First-principles data

| crystal | symmetry | case | method | remark | ΔEf [eV] |
|---|---|---|---|---|---|
| Cd2ZnSSe2 | P3m1 | neutral Cd-on-Zn antisite (next to 1 S and 3 Se), 36-atom cell, from the pure elements | r2SCAN+SOC | doubtful: it includes the strain energy of another functional's geometry | 0.1 |
| Rh3Ge2 | P-3m1, trigonal | Va_Ge^{0} center, Ge-rich case, periodic cell with 30 atoms | DFT-HSE06 | doubtful: it includes the strain energy of another functional's geometry | 3.9 |
| Hf3Rh2CuGaAl2 | Cm, monoclinic | Hf_Rh^{0} center, relative to the pure elements, supercell of 27 atoms | PET-OMat-S (machine-learned potential) | - | 3.7 |
| La2Rh3AlSi4 | P-4m2, tetragonal | Va_Si^{0} center (site 2 of 3), relative to the pure elements, supercell of 30 atoms | DFT-r2SCAN | - | 1.9 |
| Pb8S5Se3 | P-1, triclinic | Se_i^{0} center, relative to the pure elements, supercell of 32 atoms | DFT-HSE06 | doubtful: it includes the strain energy of another functional's geometry | 1.7 |
| CsKSb3 | Fmmm, orthorhombic | Va_Sb^{0} center (8-fold site), relative to the pure elements, supercell of 30 atoms | rVV10 | doubtful: it includes the strain energy of another functional's geometry | 1.0 |
| AgAuS2 | P21/c | neutral Au vacancy, 32-atom cell, from the pure elements | vdW-DF3-opt1 | doubtful: it includes the strain energy of another functional's geometry | 2.1 |
| ZrGe4SiN8 | R3m, rhombohedral | Va_N^{0} center (next to 3 Ge and 1 Si), relative to the pure elements, supercell of 28 atoms | DFT-r2SCAN | - | 3.4 |
| VCdI4 | - | Va_Cd^{0} center in a sheet, relative to the pure elements, supercell of 36 atoms | MACE-MPA-0 (machine-learned potential) | - | 0.6 |
| NbPd14Al | P4/mmm | neutral Pd vacancy (site 4 of 5), 32-atom cell, from the pure elements | DFT-r2SCAN | - | 1.2 |
| MgCo6GaC2 | Fm-3m, cubic | Co_Mg^{0} center, relative to the pure elements, supercell of 40 atoms | DFT-HSE06 | doubtful: it includes the strain energy of another functional's geometry | 0.6 |
| alpha-NbO2 | I41/a | neutral O vacancy (site 2 of 4), 48-atom cell, O-rich | DFT-HSE06 | doubtful: it includes the strain energy of another functional's geometry | 6.6 |